Simulation summary

Task: estimate the HSE06 (relaxed in HSE06) + transition-state theory with r2SCAN prefactors result for hydrogen interstitial (H_i) in amorphous In-Zn oxide with In:Zn = 5:1 (realization no. 2 of the 174-atom cell) (remark: a learned potential made the glass; the activation energy is too high, to judge by measurements).
Answer: log10 of the defect's diffusivity in cm²/s (charge +1, at 100 °C) -15.5, log10 of the defect's diffusivity in cm²/s (charge +1, at 200 °C) -12.5, log10 of the defect's diffusivity in cm²/s (charge +1, at 300 °C) -10.6 and log10 of the defect's diffusivity in cm²/s (charge +1, at 400 °C) -9.2